First-principles data

compound & method & γ$_{surf}$ [J/m2] & experimental value \\
\hline
(101)-oriented β-tetraphosphorus pentasulfide surface & r2SCAN+rVV10 & 0.19 & - \\
(11$\bar{2}$0)-oriented 27R-carborundum surface & r2SCAN+rVV10 & 3.29 & SiC (hexagonal, P63mc): mean surface energy 3 J/m² \\